Task: estimate the r2SCAN result for Cs2TeF6 (P63mc, no. 186).
Answer: formation enthalpy -2.66 eV/atom

Task: estimate the r2SCAN+rVV10 result for K2SeI2Br4 (I4/m, no. 87).
Answer: formation enthalpy -0.92 eV/atom